First-principles data

compound  space group  method  result
La<sub>4</sub>SnPS<sub>2</sub>  P2/m  r2SCAN+rVV10  bulk elastic modulus 70 GPa
CsEuHgSe3  Cmcm  r2SCAN+rVV10  NN Hg–Se separation 2.60 angstrom; NN Eu–Se separation 2.96 angstrom; NN Cs–Se separation 3.58 angstrom
Al<sub>2</sub>GeCl<sub>8</sub>  C2/m  r2SCAN + spin-orbit coupling  spin-splitting energy ΔE (VB) 0.00 meV; k-linear spin-splitting coefficient of the valence band 0.00 eV Å; magnitude of the conduction-band spin splitting 0.00 meV; spin-splitting coefficient α<sub>CB</sub> 0.00 eV Å
La<sub>2</sub>Cu<sub>3</sub>GaAl<sub>4</sub>  P-4m2  r2SCAN  NN Cu–Al separation 2.46 angstrom; NN Ga–Al separation 2.57 angstrom; NN La–Al separation 3.25 angstrom